{"formula": "Ru2Ir9Co", "sg": "P4/mmm", "case": "-0.5% biaxial strain in the (100) plane", "xc": "r²SCAN", "electronic DOS in a window of about ±0.4 eV centered on the Fermi energy [states/eV per atom]": 0.892, "spin polarization P close to the Fermi level [%]": -2.32}
{"formula": "CaIrIn2", "sg": "Cmcm", "xc": "GGA-PBEsol", "electronic DOS in a window of about ±0.2 eV centered on the Fermi energy [states/eV per atom]": 0.463}
{"formula": "LuNb₂Al₄", "sg": "I4/mmm", "xc": "WC", "electronic DOS in a window of about ±0.2 eV centered on the Fermi energy [states/eV per atom]": 0.494}
{"formula": "cyclohexasulfur (S)", "case": "1.5 GPa", "xc": "HSE06+D3", "calculated Eg [eV]": 3.2, "experimental value": "S (native sulfur, Fddd) at ambient pressure: band gap 2.6 eV (approximate)"}
{"formula": "Ga₂GeN", "sg": "P6₃/mmc", "case": "12 GPa", "xc": "rSCAN", "electronic DOS in a window of about ±0.2 eV centered on the Fermi energy [states/eV per atom]": 0.276}
{"formula": "CrPt₂", "sg": "I4/mmm", "xc": "GGA-PBEsol", "enthalpy of formation [eV per atom]": -0.3}
{"formula": "Cs₂Rb₂KCuBi₂", "sg": "R3̄m", "xc": "GGA-PBEsol", "enthalpy of formation [eV per atom]": -0.3}
{"formula": "Al₅InP₂As₄", "sg": "P3m1", "case": "[11̄00] axis strained uniaxially by +1%", "xc": "HSE", "volume [Å^3/atom]": 23}